* gold diffusion in bulk face-centered cubic iridium: RPBE (remark: the same calculation in r2SCAN missed its lab check) migration barrier of the Au_Ir–V_Ir complex 2.47 eV
* Zn on Si's site near the interface of amorphous SiO2 on amorphous InGaZnO4, 0.5 Å into the amorphous SiO2 from interface 2, at a site bonded to 4 O: HSE06 (remark: one site in one model; shallow levels aren't counted; includes a wider rearrangement of the stack) stable charge state at the a-InGaZnO4 VBM 0.00 e, stable defect charge for the Fermi level at the bottom of the conduction band of amorphous InGaZnO4 -2 e
* amorphous Ga-Zn oxide (Ga:Zn = 1:2), O atom (bonded to 1 Ga and 3 Zn; 3.06 Å from the defect) at an O vacancy with one H 2.4 Å away (charge -1; as H on metal; the missing O was bonded to 1 Ga and 3 Zn; the metals nearest to the vacant site are Zn at 1.6 Å, Ga at 1.8 Å, Zn at 2.0 Å, Zn at 2.5 Å and Zn at 3.5 Å): r²SCAN (remark: such values missed their lab check; a learned potential made the glass; metals trap two of the electrons, and in HSE06 such forms are almost never as stable as charge +1) ¹⁷O quadrupole coupling constant (C_Q) 3.30 MHz, quadrupole asymmetry parameter η 0.30
* cluster of 2 Re atoms on the bare RuO2(110) surface, energetically lowest form found, including reactive binding to the surface: RPBE (remark: the same calculation in r2SCAN+rVV10 missed its lab check; it reacts with the surface, and a lower structure may well be missing; the slab's magnetism may be an artefact) average adatom–adatom binding energy per atom of the cluster, isolated-adatom reference (positive = attractive) -0.04 eV, formation energy per atom relative to the bulk metal 0.60 eV, binding energy per atom relative to free atoms (positive = bound) 6.45 eV
* amorphous MgSiO3 network, reaction Mg-O + NH3 → Mg-NH2 + H-O of one molecule with one Mg-O bond, representative Mg–O bond of 1.96 Å, attacked Mg 4-coordinated by O, leaving O bonded to 1 Si and 3 Mg at 90°, 95° and 156° to the bond, transition state: r²SCAN+rVV10 (remark: a learned potential made the glass; other bonds change too; the attacked bond doesn't fully break) QTAIM charge of the attacked Mg center 1.70 e, AIM charge on the departing oxygen atom -1.49 e, Bader effective charge of the N atom originating from the molecule -1.58 e, net atomic charge of the transferred H from Bader analysis 0.61 e
* Ni(CO)4* → Ni(CO)3* + CO* on Si/NiSi2(111) (Si-terminated substrate, 15.6 added Si/nm²), 1.15 nm² surface supercell: rev-vdW-DF2 (remark: this method missed its lab check on clean surfaces' barriers) reaction barrier measured from the adsorbed reactant 0.63 eV, reverse activation energy relative to the separately adsorbed products 0.53 eV, energy of the activated complex relative to the reactant in the gas phase 0.33 eV
* monoclinic hafnium(IV) oxide (space group #14), lutetium-tin pair (Lu_Hf–Sn_Hf), charge +1, spin 1, about C1 symmetry, nucleus: O with 3 Hf at 2.03 to 2.16 Å, 2.79 Å from the atom with the most spin: PBEsol on HSE06 geometries ¹⁷O isotropic hyperfine coupling constant -1.96 MHz, uniaxial hyperfine constant b of the oxygen-17 nucleus (A∥ = a + 2b) -5.38 MHz, ¹⁷O nuclear quadrupole coupling e²Qq/h -1.14 MHz, ∫(ρ↑ − ρ↓) dV over the atom's Voronoi cell 0.068 electrons
* MgZn7Se8 (space group F-43m), Na on Mg's site, an ordered alloy: HSE06 (remark: this charge state isn't settled) minimum Na–Se interatomic distance in charge state +1 2.55 angstrom, Na dopant offset from the lattice site at q = +1 0.72 angstrom
* InP (indium monophosphide) (space group #216), ordered Si-for-P substitution (1 per 8 P sites), F-43m In8P7Si cell, zero net charge, [111] tensile loading, transverse and shear stresses relaxed: r²SCAN (remark: on a k-mesh that may miss the band edges) calculated band gap at 12.5% tensile strain (highest occupied to lowest unoccupied level, zero if the solute adds carriers) 0.00 eV, calculated band gap at 15% tensile strain (highest occupied to lowest unoccupied level, zero if the solute adds carriers) 0.00 eV, calculated band gap at 17.5% tensile strain (highest occupied to lowest unoccupied level, zero if the solute adds carriers) 0.00 eV, calculated band gap at 18.8% tensile strain (highest occupied to lowest unoccupied level, zero if the solute adds carriers) 0.00 eV, calculated band gap at 20% tensile strain (highest occupied to lowest unoccupied level, zero if the solute adds carriers) 0.00 eV
* single Al adatom on bare CoSi2(111), ending in a Si-Co-Si trilayer: r²SCAN+rVV10 minimum adatom–Co distance at the TS of the lowest-barrier hop 2.35 angstrom, adatom height at the transition state of the easiest hop, relative to the clean surface's outermost atom 1.46 angstrom, Bader charge at the transition state of the lowest-barrier hop 1.18 e, adatom local spin magnetic moment, magnitude, by Hirshfeld analysis at the saddle of the minimum-barrier hop 0.00 μ_B
* the reaction WO2Cl2(g) + 3 SiH4(g) → W(s) + SiCl2(g) + 2 SiO(g) + 6 H2(g): ωB97M(2) with measured sublimation enthalpies (remark: the same calculation in ωB97M-V missed its lab check) heat of reaction at 298 K (ΔH) 3.21 eV
* wurtzite AlN (space group P63mc), Mg on Al's site next to Mg on Al's site, charge 0, spin 1, about Cs symmetry, nucleus: N with 2 Al at 1.87 Å and 2 Mg at 2.02 to 2.19 Å, with the most spin: HSE06 smallest-magnitude principal value of the ¹⁴N hyperfine tensor -8.77 MHz, intermediate-magnitude principal value of the ¹⁴N hyperfine tensor -9.22 MHz, largest-magnitude principal component of the nitrogen-14 hyperfine interaction 40.4 MHz, core-polarization contribution to the ¹⁴N isotropic hyperfine coupling constant -16.4 MHz
* SiHI2 on the Si-terminated RhSi(011) surface (MnP type, axes b < a < c) with a precoverage of 10.1 F per nm², 1.58 nm² surface supercell: RPBE//rev-vdW-DF2 (remark: the same calculation in rev-vdW-DF2 missed its lab check on clean surfaces; the surface itself rearranges; the layer rearranges into a lower form than its reference; the layer has a lower arrangement that the search missed; may include a further rebuilding of the surface) formation energy (gas-phase references: HI, SiH4, H2) -1.69 eV
* cubic Mg3CdTe4 (space group #215), substitutional boron impurity at the cadmium site, atomically ordered alloy: r²SCAN+rVV10 number of unpaired electrons in the +1 charge state 0.0, number of unpaired electrons in the 0 charge state 1, number of unpaired electrons in the -1 charge state 0.0
* GaN (gallium mononitride), boron-boron pair (B_Ga–B_Ga), charge +1, C1 symmetry, local vibrational mode: the 6th highest of 13 found about its light atoms: r²SCAN (remark: further local modes may be missing; may lie within the host's longitudinal optical band) modal KE fraction on the defect B with the smaller d_min(B–N) 0.48, fraction of the mode's kinetic energy on one N atom 1.53 Å from the defect B atom 0.12, KE(N)/KE(mode) for N at 1.52 Å from defect B (higher ratio of 2 such atoms) 0.10, fraction of the mode's kinetic energy on an N atom 1.52 Å from the defect's B (smaller fraction of 2 such atoms) 0.09, fractional contribution to the mode's kinetic energy from the defect boron atom whose nearest nitrogen neighbour is further away 0.03, fraction of the mode's kinetic energy on one N atom 1.66 Å from the defect B atom 0.02
* Co(CO)4* → Co(CO)3* + CO* on CO-precovered (4.4 nm⁻²) Al/Co-terminated CoAl(110), 0.91 nm² surface supercell: harmonic transition-state theory on rev-vdW-DF2 (remark: this method missed its lab check on clean surfaces' barriers; no saddle, as the path falls straight to the products; may be too fast, as any rise to the separated fragments isn't counted) log10 γ (reaction probability per gas-phase collision with the surface, no blocking by the layer, 300 °C) 0.0
* bare copper (110) substrate, band of the symmetric C-H stretch of CH3 bonded to N (2 modes per cell) at the reacting site after the step SiMe3(NMe2) → SiMe3* + NMe2*, 1.1 nm² supercell: rev-vdW-DF2 (remark: the product may have lower forms) d_avg of the bonds involved in the stretching mode 1.107 angstrom
* beta-trisilicon tetranitride, silicon-titanium pair (Si_N–Ti_Si), charge +2, Cs symmetry, local vibrational mode: the 2nd highest of 2, mostly of atoms other than the defect's Si, in a phonon gap: r²SCAN (remark: its lab check passed, but had no case like this; the ground state's spin is unsure; may lie within the host's longitudinal optical band) harmonic ¹⁴N → ¹⁵N isotope shift for an N atom 1.94 Å from the defect Si atom -15.7 cm-1
* reaction SiH3CH3* → CH3* + SiH3* on Ni-terminated δ-Ni2Si(100) (axes b < a < c) precovered with 2.9 CH2CHCH2 per nm², 1.05 nm² surface supercell: rev-vdW-DF2 (remark: this method missed its lab check on clean surfaces' barriers; the barrier may be too high, as the path starts above the reactants' lowest state; the layer rearranges into a higher form than its reference, and a lower one may exist; an earlier saddle may be higher; the clean surface's value is doubtful) transition-state destabilization relative to the clean surface, both energies referenced to the gas (positive = less stable) 0.85 eV
* bixbyite lanthanum sesquioxide, substitutional nitrogen impurity at the oxygen site: r²SCAN (remark: this charge state isn't settled) m_loc(N), q = +4, PAW-sphere projection 0.46 μ_B, m_loc(N), q = +2, PAW-sphere projection 0.47 μ_B, m_loc(N), q = 0, PAW-sphere projection 0.54 μ_B
* anatase titanium(IV) oxide (space group #141), substitutional nickel impurity at the titanium site, charge -2, spin 1, about D2d symmetry, nucleus: Ti with 6 O at 1.83 to 2.00 Å, 3.74 Å from the atom with the most spin, mean of 4 alike: PBEsol on HSE06 geometries ∫(ρ↑ − ρ↓) dV over the atom's Voronoi cell 0.023 electrons
* SiH2I2* → SiHI2* + H* on Cl-precovered, Si-terminated Mo3Si(110) (8.9 Cl/nm²), 1.35 nm² surface supercell: RPBE//rev-vdW-DF2 (remark: it may split as it lands; the barrier may be too high, as the path starts above the reactants' lowest state; the surface itself rearranges; the layer rearranges into a higher form than its reference, and a lower one may exist; the reactant is unbound in this method, so this means little) reaction barrier measured from the adsorbed reactant 3.88 eV
* VN (space group P-6m2), Ni on N's site, rich limits set by the pure elements or spontaneous vacancies, ignoring other compounds: PBEsol on r²SCAN geometries (remark: not checked against measurements) defect formation energy of dissolved Ni, V-rich chemical potentials, bulk Ni reference 5.02 eV, defect formation energy of dissolved Ni, N-rich chemical potentials, bulk Ni reference 7.77 eV
* amorphous SiO2 with 4.1 OH per nm², band of the Ru-C stretch of CH bonded to two C and Ru (the higher in wavenumber of 2 such; 2 modes per cell) at the reacting site before the step O-H* + O-Ru(EtCp)* → (O)2Ru* + EtCpH (earlier: Ru(EtCp)(dmpd) binds at O-H and loses dmpd as Hdmpd; dmpd = 2,4-dimethylpentadienyl), 1.5 nm² cell: PBEsol (remark: not checked against measurements; one small patch, and a learned potential made the glass; less sure, as it couples to atoms that were held; rough, from few k-points) per-cell infrared absorption intensity summed over x and y in the surface plane 24 km/mol
* bare, unpassivated (100) TiN, N atom (in C10H24N3W; bonded to C and W, and to Ti of the surface) of the adsorbed product of the step W(NtBu)2(NMe2)2 → W(NtBu)2(NMe2)* + NMe2*, surface coverage 0.86 nm⁻²: PBEsol ΔSCF on r²SCAN+rVV10 geometries (remark: its lab check passed, but had no case like this; the product may have lower forms) BE(N 1s) relative to the Fermi edge with single-line experimental calibration 397.67 eV, N 1s binding energy shift relative to the substrate peak 0.23 eV
* isolated Pt adatom on Hf(0001): PBEsol minimum adatom–Hf distance at the TS of the lowest-barrier hop 2.53 angstrom, adatom height at the transition state of the easiest hop, relative to the clean surface's outermost atom 1.82 angstrom, adatom local spin magnetic moment, magnitude, by Hirshfeld analysis at the saddle of the minimum-barrier hop 0.00 μ_B
* a Si dangling bond (backed by two O and one Si) near the interface of SiO2 on Si(111), 1.4 Å into the amorphous SiO2 from interface 1, total charge 0, reaction: Si• + HF → Si-F + H: HISS + transition-state theory with a kT/h prefactor (remark: one path at one site in one model; the released atom ends up bonded, not free; not checked against measurements) log10(k_forward [s⁻¹]), ZPE included, at 125 °C 9.9, log10(k_forward [s⁻¹]), ZPE included, at 400 °C 11.4
* monoclinic HfO2(001) between TaN(001) electrodes, N atom (bonded to 3 Ta at 2.06 to 2.68 Å and 2 Hf at 2.10 to 2.15 Å; 0.8 Å from the defect's centre; 1.5 Å into the monoclinic HfO2(001) from the electrode's outer plane) at an O vacancy (1.9 Å into the monoclinic HfO2(001) from the electrode's outer plane) in a stack: PBEsol ΔSCF on r²SCAN geometries (remark: atoms' shifts narrowly missed their lab check; one small model of the interface; the stack has a lower, rebuilt form; atoms move off their sites) N 1s binding energy shift with respect to the same atom without the defect -0.88 eV, N 1s chemical shift due to initial-state effects, relative to the same atom in the defect-free system -0.86 eV, screening part of the defect-induced N 1s core-level shift (same atom, with vs. without the defect) -0.02 eV
* ZnO:Ce (P63mc, [Ce] = 1.2×10²¹ cm⁻³, 2.78% of Zn sites), periodic array of neutral dopants, at the undoped r2SCAN lattice, site symmetry m: r²SCAN (remark: not checked against measurements; another form is close in energy, and other methods may prefer it) Δ_SOC(E_F − E_C) for the undoped host with rigid bands at the same electron concentration n 0.001 eV
* amorphous In-Ga oxide (In:Ga = 1:5), O atom (bonded to 1 In and 2 Ga; 2.62 Å from the defect) at interstitial H (charge -1; as H on metal; nearest metals In at 1.8 Å, Ga at 2.5 Å, Ga at 2.7 Å, Ga at 2.9 Å and Ga at 3.0 Å): HSE06 on r²SCAN geometries (remark: such values missed their lab check; a learned potential made the glass; usually not the lowest form at this charge) ¹⁷O quadrupole coupling constant (C_Q) 5.69 MHz
* otherwise clean In0.25Ga0.75N(10-10), reaction NH3(g) + CH3* → NH2* + CH4(g) (exchange with a surface group; the molecule's H atom bonds to the surface group's C atom, and the rest of the molecule stays on the surface) at a surface Ga atom, a neighbouring N bears H, 1.39 nm² cell: HSE06-D3(BJ)//r²SCAN+rVV10 (remark: not checked against measurements; one random arrangement of the alloy) E_ads of the unreacted molecule (negative = bound) -1.57 eV, energy change on going from the separated reactants to the separated products -0.34 eV, pre-desorption reaction energy, from separated reactants to adsorbed products -0.63 eV, ΔE_des of the gaseous product 0.29 eV
* SiH3Cl adsorbed on Si-terminated tetragonal MoSi2(112) precovered with 3.6 (Cp) per nm², 1.65 nm² surface supercell: rev-vdW-DF2 (remark: the search may have missed a lower arrangement of the layer) Si-H bond length of the adsorbed species 1.49 angstrom, Si-Cl bond length of the adsorbed species 2.08 angstrom